DFT results

Calculations on LaY3Al4O12 (space group No. 155) with r2SCAN shifted to the HSE06 gap yield a threshold energy for direct absorption of 1 per micrometer of 6.79 eV, a computed optical absorption onset relative to Eg of 0.28 eV, a threshold energy for direct absorption of 10 per micrometer of 7.01 eV, an α_dir(589 nm) of 0.00 per μm and a theoretical maximum power conversion efficiency of a 0.5 μm thick solar cell from direct absorption of 0.0 %. Calculations on IrPt5Zn6 (space group No. 10) with r²SCAN yield a bandwidth of hyperbolic dispersion of 0.00 eV and an average interband ε₂ between 800 and 2500 nm of 19. Calculations on CsNaHfS3 (space group No. 63) with r2SCAN+rVV10 shifted to the HSE06 gap yield a refractive index n along [100] at λ = 589 nm of 2.15, a n (E ∥ b, λ = 589 nm) of 2.17 and a c-axis refractive index at 589 nm of 2.32. With r2SCAN+rVV10 shifted to the HSE06 gap, we obtain for Rb2LiPaTe4 (space group No. 10) a n(0) of 2.53, an electronic dielectric constant of 6.41, a real refractive index (589 nm) of 2.87, a long-wavelength birefringence of 0.312, a birefringence Δn at 589 nm of 0.802 and a threshold energy for direct absorption of 1 per micrometer of 1.78 eV. Calculations on CrTi3Te6 (space group No. 148) with r²SCAN (remark: metallic, and in good metals electrons carry most of the heat) yield a bulk/shear modulus ratio of 1.54, a compressional wave velocity of 3.67 km/s, a shear wave velocity of 2.17 km/s, a mean sound velocity vm of 2.40 km/s, a θD of 240 K and a minimum lattice thermal conductivity of 0.50 W/mK. Calculations on CaAgGe (space group Imm2) with r²SCAN yield a mean Bader atomic volume of calcium of 14.0 Å³, a mean Bader atomic volume of silver of 24.6 Å³ and a mean Bader atomic volume of germanium of 25.4 Å³. Calculations on LaErS3 (space group No. 62) with r2SCAN shifted to the HSE06 gap yield a n(0) of 2.55, an electronic dielectric constant of 6.50, a real refractive index (589 nm) of 2.74, a long-wavelength birefringence of 0.038, a birefringence Δn at 589 nm of 0.052 and a threshold energy for direct absorption of 1 per micrometer of 2.51 eV. With r2SCAN+rVV10, we obtain for Sn2(BF4)F3 (space group No. 62) an energy above the convex hull of 0.0 meV atom⁻¹, a cohesive energy (E_coh) of 4.68 eV/atom, a crystallographic density Dx of 4.15 g/cm3 and a spin-orbit-corrected formation energy per atom of -2.726 eV/atom. With r²SCAN, we obtain for Ca5Ta4O15 (space group P-3m1) a crystallographic density Dx of 6.33 g/cm3. With r²SCAN, we obtain for NiAgAu2 (space group No. 123) a mean Bader atomic volume of nickel of 10.6 Å³, a mean Bader atomic volume of silver of 15.8 Å³ and a mean Bader atomic volume of gold of 18.2 Å³. With r²SCAN, we obtain for K3Y2HfS6 (space group No. 12) a mean Bader atomic volume of potassium of 20.5 Å³, a mean Bader atomic volume of yttrium of 14.8 Å³, a mean Bader atomic volume of hafnium of 13.2 Å³ and a mean Bader atomic volume of sulfur of 31.6 Å³. With r²SCAN, we obtain for Sr2Ag3InSn4 (space group P-4m2) an Ag 4d orbital occupancy per atom of 9.8, an EF-referenced center of mass of the occupied Ag 4d partial DOS of -5.21 eV, an In 5s orbital occupancy per atom of 1.1, an EF-referenced center of mass of the occupied In 5s partial DOS of -6.31 eV, an In 5p orbital occupancy per atom of 2.2 and an EF-referenced center of mass of the occupied In 5p partial DOS of -3.76 eV.